{"compound": "C₄H₁₂Cl₃CuN₂", "space_group": "#15", "method": "r²SCAN+rVV10", "electron effective mass [m_0]": 0.87}
{"compound": "La4 Mg1 Te7", "space_group": "#8", "method": "r²SCAN+rVV10", "electron effective mass [m_0]": 0.61}
{"compound": "Mg1 P2", "space_group": "#14", "method": "r2SCAN", "electron effective mass [m_0]": 0.43}
{"compound": "Br6 Tc1 Tl1", "space_group": "#12", "method": "r²SCAN+rVV10", "electron effective mass [m_0]": 0.61}